Simulation summary

1. BaLaCuS2Se in Cmcm, P substituting for Se, 1 in 6: MS1 (remark: doubtful: it includes the strain energy of another functional's geometry) substitutional energy 2.01 eV
2. FePSe in No. 14, Te incorporated on the P sublattice, sublattice concentration 1/12: PET-MAD-S 1.6 (machine-learned potential) substitutional energy 1.01 eV
3. rubidium bromide RbBr4 in No. 1, I incorporated on the Br sublattice (site 1 of 8), sublattice concentration 1/24: DFT-PBEsol substitutional energy 0.16 eV
4. intermetallic BaCa3Ir in No. 166, K incorporated on the Ba sublattice, sublattice concentration 1/7: r2SCAN+SOC (remark: doubtful: it includes the strain energy of another functional's geometry) substitutional energy 0.27 eV
5. CdHg3SeTe3 in No. 160, Br incorporated on the Se sublattice, sublattice concentration 1/4: DFT-r2SCAN substitutional energy -0.08 eV
6. barium yttrium antimonide Ba3YSb3 in No. 15, Rb incorporated on the Ba sublattice (4-fold site), sublattice concentration 1/12: SevenNet-l3i5+D3(BJ) (machine-learned potential) substitutional energy 1.26 eV
7. pseudobrookite-type Al2O5Ti, Mo incorporated on the Ti sublattice, sublattice concentration 1/6: DFT-r2SCAN substitutional energy 4.66 eV
8. lithium silver gallium selenide LiAgGa2Se4 in No. 82, Te incorporated on the Se sublattice, sublattice concentration 1/20: DFT-HSE06 (remark: doubtful: it includes the strain energy of another functional's geometry) substitutional energy 0.58 eV
9. palladium niobium sulfide PdNb2S6 in No. 12, N incorporated on the S sublattice (site 1 of 3), sublattice concentration 1/18: DFT-r2SCAN (remark: doubtful: it includes the strain energy of another functional's geometry) substitutional energy 2.28 eV
10. Heusler ScPd2Sn in Fm-3m, Ta substituting for Sc, 1 in 8: TM (remark: doubtful: it includes the strain energy of another functional's geometry) substitutional energy 2.06 eV
11. CdSeTe3Zn3 in No. 160, Ga incorporated on the Cd sublattice, sublattice concentration 1/4: AM05 (remark: doubtful: it includes the strain energy of another functional's geometry) substitutional energy 0.94 eV
12. palmierite-type O8Sr3V2, Ir incorporated on the Sr sublattice (10-fold site), sublattice concentration 1/6: DFT-HSE06 substitutional energy 10.20 eV
13. intermetallic BaAg3Sn in No. 107, Cu incorporated on the Ag sublattice (5-fold site), sublattice concentration 1/15: DFT-PBEsol substitutional energy 0.24 eV
14. Rb2NaMnO4 in P21/m, N substituting for O (site 1 of 3), 1 in 16: DFT-HSE06 substitutional energy 4.12 eV
15. PbSSnTe in No. 1, I incorporated on the Te sublattice (next to 2 Pb and 4 Sn), sublattice concentration 1/8: DFT-r2SCAN (remark: doubtful: it includes the strain energy of another functional's geometry) substitutional energy 0.31 eV
16. radium indium phosphide RaIn2P2 in No. 194, Cd incorporated on the In sublattice, sublattice concentration 1/12: DFT-r2SCAN (remark: doubtful) substitutional energy 0.74 eV